DFT results

Calculations on TaCrN$_{2}$ (P3m1) with LDA yield a density of states within about 0.2 eV of the Fermi level of 0.549 states/eV per atom, a mean Fermi velocity of 3.142 10⁵ m/s, a spin polarisation near the Fermi level of -8.32 % and a largest spin moment on one atom of 1.167 μB. With MACE-MPA-0 (machine-learned potential), we obtain for Pt2CuAl (P4/mmm) a volume of 14.1 Å³/atom. Calculations on ordered Si$_{0.5}$Sn$_{0.5}$ (Pmma) (under uniaxial strain of -3% in the [010] direction) with LDA yield an energy relative to the unstrained cell of 7.858 meV/atom and a uniaxial stress, positive in tension of -3.180 GPa. Calculations on Mg$_{4}$GaSb (R-3m) with LDA (VWN) yield a density of states within about 0.2 eV of the Fermi level of 0.190 states/eV per atom. With PBEsol, we obtain for Ni4SiPd3 (Pm) (spins alternating (010) planes) (remark: doubtful) a magnetic moment of 0.00 μB/atom. Calculations on Ba$_{2}$LaNbO$_{6}$ (C2/m) with r²SCAN+rVV10 yield a bulk modulus of 133 GPa. Calculations on Al$_{4}$NSb$_{3}$ (Amm2) with PET-OMat-S (machine-learned potential) yield a volume of 24.0 Å³/atom. Calculations on Nb$_{2}$Si$_{3}$C$_{5}$ (P3m1) (constrained to the Ti$_{2}$Si$_{3}$C$_{5}$ lattice) with PBE yield a density of states within about 0.2 eV of the Fermi level of 0.340 states/eV per atom. Calculations on a two-dimensional structure of TaS$_{2}$ with PW91 yield a work function of 5.99 eV. With MACE-MPA-0+D3(BJ) (machine-learned potential), we obtain for H4 K4 Ni1 Pt1 (P4/mmm) (-3% uniaxial strain along [110], other dimensions held) (remark: without LO-TO splitting) a highest zone-center phonon of 1959 cm-1. Calculations on InGa$_{2}$AlSe$_{6}$ (R3) with PBE (remark: doubtful) yield a density of states within about 0.2 eV of the Fermi level of 0.021 states/eV per atom. With PBEsol, we obtain for Cd$_{2}$Hg$_{2}$Se$_{3}$Te (Pm) (applied [100]–[001] shear of +6.75%) a mean distance to the nearest neighbour of 2.666 Å, a shortest distance from Se to its first shell of neighbours of 2.634 Å and a longest distance from Se to its first shell of neighbours of 2.674 Å. With PBEsol, we obtain for LaLuTa$_{2}$O$_{8}$ (C2) a hole mass (harmonic mean over directions) of 2.023 m_e. Calculations on Nb2C (P-3m1) with PBEsol (remark: without LO-TO splitting) yield a highest zone-center phonon of 632 cm-1. Experiment gives unstrained CuCl (γ, cubic) a band gap of 3.4 eV (direct, at low temperature). Calculations on wurtzite CuCl (under uniaxial strain of +2% in the [1-100] direction) with HSE06 yield a theoretical band gap of 2.37 eV. With PBE, we obtain for Sr$_{2}$CaTa$_{3}$O$_{9}$ (Cmmm) a density of states within about 0.4 eV of the Fermi level of 0.221 states/eV per atom.